Mg2GaPN4 (Pmn21) | PET-OMAD-S+D3(BJ) (machine-learned potential) | bulk modulus B_0 167 GPa
NaCl-type HgTe | PBEsol | bulk modulus B_0 60 GPa; vs measured: HgTe (zincblende, F-43m): bulk modulus = 43 GPa
monoclinic tantalum tungsten carbide Ta₄WC₅ (#12) | PBEsol | bulk modulus B_0 352 GPa
rhombohedral Ag-Cu-Al compound Ag₂Cu₄Al (#160) | EAM (force field) | bulk modulus B_0 117 GPa
monoclinic Zn₂Hg₂STe₃ (#8) | PBEsol | bulk modulus B_0 49 GPa
monoclinic aluminum gallium selenide AlGaSe₃ (#9) | PET-MAD-S 1.6 (machine-learned potential) | bulk modulus B_0 29 GPa
hexagonal Zr-Pt-Au-Al compound Zr₃Pt₂AuAl₃ (#189) | PET-MAD-S 1.6 (machine-learned potential) (remark: doubtful: it relaxed to a cell whose proportions differ from the given one's by over 8%) | bulk modulus B_0 149 GPa
monoclinic Hf-Ti-V-Mo compound Hf₃TiV₆Mo₄ (#8) | PET-MAD-S 1.6 (machine-learned potential) | bulk modulus B_0 152 GPa